Computed values

Al/Nb co-doped orthorhombic Pbcn Hf₀.₅Zr₀.₅O₂ with 12.5% Al and 12.5% Nb on the cation sites (stress-free, one quasi-random Hf12Zr12Al4Nb4O64 cell) was studied in HSE06 on r2SCAN+rVV10 geometries (remark: not checked against measurements), where its highest filled level relative to the polar Pca21 phase's (aligned at the anions) equals -0.22 eV and its lowest empty level relative to the polar Pca21 phase's (aligned at the anions) equals 0.01 eV.
Within RPBE//rev-vdW-DF2, CH₃NH(a) → CH₂NH(a) + H(a) on the Si-terminated (101̄2) face of NbSi₂ (remark: not checked against measurements) is found to have a reaction energy (each species adsorbed separately) of 0.64 eV.
The reaction [C4H9S]* + Ru(tmm)(CO)3 → [C4H9S]Ru(tmm)(CO)2* + CO (Ru(tmm)(CO)3 = tricarbonyl(trimethylenemethane)ruthenium) at a full inhibitor layer of butanethiol (bound by BuSH + OH* → C4H9S* + H2O; 3.3 per nm²) on amorphous HfO₂ surface bearing 6.7 OH groups per nm² (1.19 nm² cell, gas at 10 Pa) was studied in transition-state theory on r2SCAN+rVV10 (remark: not checked against measurements; an unconfirmed saddle; one patch of a glass that a learned potential made; with estimated vibrations), where its log10 of the net rate per site in s⁻¹, ignoring competing reactions (150 °C) equals -12.5, its log10 of the net rate per site in s⁻¹, ignoring competing reactions (250 °C) equals -10.1 and its log10 of the net rate per site in s⁻¹, ignoring competing reactions (350 °C) equals -8.5.
gaseous WCl(OH) (name: chloro(hydroxo)tungsten) was studied in PBE0-D3(BJ)//ωB97X-D3(BJ) (remark: a ground state's spin is unsure), where its electronic energy of the quintet relative to the triplet equals -0.09 eV.
Within TASK, missing O atom near the interface of amorphous HfO₂ with amorphous InGaZn₄O₇ (5.5 Å into the amorphous HfO2 from interface 2, at a site bonded to 4 Hf) (remark: one site in one model; one charge is only metastable; a nearby site is lower; a lower state of another sort isn't counted; not converged with the cell's size; a lower structure may be missing; the same calculation in HSE06 missed its lab check) is found to have a transition level above valence band of amorphous InGaZn4O7 (+2/0) of 3.31 eV.
A complex of substitutional P on the Ge site and a Si vacancy in zinc blende Si₀.₅Ge₀.₅ (an ordered alloy, charge 0, spin 1/2, about Cs symmetry, nucleus: Ge with 3 Si at 2.41 to 2.50 Å, 3.64 Å from the atom with the most spin, mean of 2 alike) was studied in DD-PBE0 on HSE06 geometries, where its net spin on the atom (in its Voronoi cell) equals 0.035 electrons.
Within HSE06 ΔSCF, a Si atom (bonded to 3 O at 1.61 to 1.65 Å and 1 Si at 2.49 Å; 1.2 Å from the defect's centre; 5.6 Å into the amorphous SiO2 from the interface) at an O vacancy (charge 0; 5.2 Å into the amorphous SiO2 from the interface) in a stack of SiO2 on Si(001) (model 2) (remark: atoms' shifts narrowly missed their lab check; one small model of the interface; the frozen core made Si's shifts 12% too large in test molecules) is found to have a core-level Si 2p binding-energy shift (relative to the same atom without the defect) of -0.61 eV.
Within PBEsol on rescaled r2SCAN geometries, a freestanding 1.71 nm thick membrane with (0001) surface orientation, made of Ru (space group P6₃/mmc, hexagonal) (8 atomic layers, with 7.9 N atoms/nm² adsorbed in an ordered layer on the top face) (remark: this method missed its lab check on elements' work functions) is found to have a work function (mean of the top and bottom faces) of 5.51 eV.
Within ωB97M-V//ωB97X-D3(BJ), the gas-phase dissociative ionization e⁻ + ZnMeEt → ZnMe + C2H5⁺ + 2 e⁻ (remark: not checked against measurements) is found to have a thermochemical threshold energy at 0 K of 10.88 eV.
Within ωB97M-V/SMD//B3LYP-D4, NH₄⁺-assisted Si–O cleavage by aqueous HF₂⁻ in the Si(OH)₃-OSi(OH)₃ model of SiO₂ (3 further explicit waters, etchant at 1 mol/L, its parts already together, associative path) (remark: this method missed its lab check) is found to have an electronic energy of the reactant complex relative to the separated reactants of -71.7 kJ/mol, an electronic energy of the first transition state relative to the separated reactants (Si-F forms) of -38.4 kJ/mol, an electronic energy of the first intermediate relative to the separated reactants (adduct) of -70.6 kJ/mol, an electronic energy of the second transition state relative to the separated reactants (2 H transfers) of -44.0 kJ/mol, an electronic energy of the second intermediate relative to the separated reactants (adduct) of -47.6 kJ/mol and an electronic energy of the third transition state relative to the separated reactants (Si-O breaks) of -49.7 kJ/mol.
Within HSE06 on r2SCAN geometries, an O atom (of a hydroxyl; neighbours Zn at 2.04 Å (which has 4 O), In at 2.20 Å (6 O), Zn at 2.25 Å (4 O); H at 0.965 Å; 0.97 Å from the defect) at interstitial H (charge +1; as a hydroxyl; nearest metals Zn at 2.6 Å, In at 2.7 Å, Zn at 2.8 Å, In at 2.9 Å and In at 3.2 Å) in amorphous oxide of In and Zn in the atomic ratio 5:1 (remark: such values missed their lab check; a learned potential made the glass) is found to have a quadrupole coupling C_Q of ¹⁷O of -6.60 MHz and a field-gradient asymmetry η of 0.54.
gaseous PtF2 (name: platinum difluoride) was studied in ωB97M-V without VV10//ωB97X-D3(BJ) (remark: not checked against measurements), where its mean static electronic polarizability equals 5.11 Å³.